First-principles data

Within rev-vdW-DF2, Sc(cyclo[CCHCHCHCH])CpCl adsorbed on Sc/Si-terminated ScSi(010) (axes c < a < b) is found to have a Bader charge on the adsorbate (net) of -1.22 e, an adsorbate-induced work function change, one adsorbate per 1.6 nm² of 0.12 eV and a highest adsorbate normal-mode frequency (harmonic approximation) of 3160 cm⁻¹. Within r²SCAN+rVV10, WF6 on clean diamond(100) with an (2×1) reconstruction of unbuckled dimers (molecular adsorption, coverage 0.99 nm⁻²) (remark: a lower magnetic state wasn't used; at best metastable, as a reacted form is lower in r2SCAN+rVV10) is found to have a Bader charge on the adsorbate (net, positive for electron loss) of -0.07 e and an adsorption-induced vacuum level shift of -0.02 eV. Within rev-vdW-DF2, C2H5 adsorbed on Ru(0001) precovered with 0.6 cymene per nm² (1.59 nm² cell, cymene: p-cymene) is found to have a Bader charge on the adsorbate (net) of -0.29 e, an adsorption-induced work function shift Δφ of -0.21 eV and a highest adsorbate normal-mode frequency (harmonic approximation) of 3015 cm⁻¹. Within rev-vdW-DF2, hydrogen atom adsorbed on Al/Ni-terminated NiAl (110) at a N(CH3)2 precoverage of 4.3 per nm² (A = 0.94 nm²) is found to have a Bader charge on the adsorbate (net) of -0.43 e, an adsorption-induced work function shift Δφ of 0.00 eV and a highest adsorbate normal-mode frequency (harmonic approximation) of 1185 cm⁻¹. O3 on O-precovered Pt(111) (quarter monolayer, fcc hollows, 2×2 periodicity) (molecular adsorption, coverage 0.94 nm⁻²) was studied in r²SCAN+rVV10 (remark: at best metastable, as a reacted form is lower in r2SCAN+rVV10; a bond of the surface opens), where its Bader charge on the adsorbate (net, positive for electron loss) equals -0.65 e and its ΔWF on adsorption equals 0.38 eV. Within r²SCAN+rVV10, Ta(NtBu)(NEt2)3 adsorbed on bare Ti(0001) (coverage 0.64 per nm², intact) (remark: the slab's magnetism is unchecked; the slab's magnetism is probably much exaggerated; at best metastable, as a reacted form is lower in r2SCAN+rVV10; some Bader basins are ill defined) is found to have a Bader charge on the adsorbate (net, positive for electron loss) of -2.17 e. Within rev-vdW-DF2, CH3CH(CH3)NCHCHNC(CH3)CH3 adsorbed on Al-terminated Ni2Al3(10-11) is found to have a Bader charge on the adsorbate (net) of -2.45 e, an adsorbate-induced work function change, one adsorbate per 1.93 nm² of -0.30 eV and a highest adsorbate normal-mode frequency (harmonic approximation) of 3067 cm⁻¹. adsorbed SiH3N(CH3)2 on tetragonal WSi2(112) (Si termination, 14.5 F/nm² preadsorbed) (A = 1.24 nm²) was studied in rev-vdW-DF2 (remark: the surface itself rearranges; the layer rearranges into a higher form than its reference, and a lower one may exist; the layer has a lower arrangement that the search missed; may include a further rebuilding of the surface), where its Bader charge on the adsorbate (net) equals 0.18 e, its adsorption-induced work function shift Δφ equals -1.10 eV and its highest adsorbate normal-mode frequency (harmonic approximation) equals 3138 cm⁻¹.